GeZr2C3 in P3m1 / r2SCAN / mass per unit volume: 5.358 g cm⁻³ / mean nearest-neighbour distance: 2.098 Å / cell parameter a: 3.474 Å / unit cell dimension c: 17.26 Å / mean Zr-site bond distance (CN = 4): 2.173 Å
InFeNAs in R3m, No. 160 / PBEsol / formation energy: 0.19 eV atom⁻¹
SrMgAuSi2 in I-4m2, No. 119 / PBEsol / B_0: 76 GPa
LiCaP in P4/nmm, No. 129 / PBEsol / elastic tensor component C33: 70.02 GPa / elastic tensor component C44: 45.33 GPa / ν_H: 0.195 / longitudinal acoustic velocity (polycrystalline average): 6.798 km/s / polycrystalline shear wave velocity: 4.182 km/s / Θ_D (elastic): 517.2 K